Simulation summary

formula & system & theory & remark & M$_{frag}$ (atomic spheres) at 9.06 fs [μB] & M$_{frag}$ (atomic spheres) at 19.05 fs [μB] & M$_{frag}$ (atomic spheres) at 30.03 fs [μB] & M$_{frag}$ (atomic spheres) at 41.61 fs [μB] & M$_{frag}$ (atomic spheres) at 54.76 fs [μB] & M$_{frag}$ (atomic spheres) at 68.85 fs [μB] \\
\hline
monoclinic-phase ZrO$_{2}$ ($\bar{1}$11), bare prior to replacing O with 2 F (10.5 per square nanometre) & recoil ejection of ZrF from the surface, kick along the outward normal to the group ZrF as a whole with ligands that it shared with its neighbours, which has 3 Zr-O, 4 Zr-F and 1 F-Zr bonds to the surface and whose Zr lies 4.33 Å below the highest atom, 1.33 nm² cell at 0 K, one trajectory after a recoil of 19.78 eV, the departing fragment being the kicked atoms with any ligands that hung on them, less any that have broken away & r2SCAN molecular dynamics & may be off, as the trajectory didn't conserve energy well & 0.00 & 0.00 & 0.00 & 0.00 & 0.00 & 0.00 \\